{"formula": "Fe₆Ti₄O₁₅", "sg": "P-1", "xc": "r2SCAN+U", "minimum titanium–oxygen bond distance d_min [angstrom]": 1.84, "minimum iron–oxygen bond distance d_min [angstrom]": 1.94}
{"formula": "V2W3Al", "sg": "C2/m", "xc": "r²SCAN", "plasma frequency ωp [eV]": 2.64, "root-mean-square Fermi velocity [×10⁵ m/s]": 2.36, "λ × ρ0 [×10⁻¹⁶ Ω m²]": 18.3, "lowest Drude plasma frequency [eV]": 2.29, "largest intraband plasma frequency [eV]": 2.99, "ρλ product along the best axis [×10⁻¹⁶ Ω m²]": 15.5}
{"formula": "Hf₃GeO₈", "sg": "I-42m", "xc": "GW (G0W0@r2SCAN)", "calculated bandgap energy [eV]": 6.92}
{"formula": "Sc₂RhCu", "sg": "Pmma", "xc": "r²SCAN", "real permittivity ε′ at 633 nm": -5.7, "imaginary part of the dielectric constant at a wavelength of 633 nm": 9.2}